When neutral Y_Ti in yttrium titanium germanide YTiGe [#129] (24-atom simulation cell) is calculated with optB88-vdW, the D(E) averaged from about 0.4 eV below to about 0.4 eV above E_F is 1.061 states/eV per atom.

When ThCr2Si2-type BaCo2As2 is calculated with DFT-PBEsol, the D(E) averaged from about 0.4 eV below to about 0.4 eV above E_F is 0.803 states/eV per atom, the spin polarization around the Fermi energy is 16.01 % and the largest local magnetic moment (spin contribution) is 0.475 μ_B.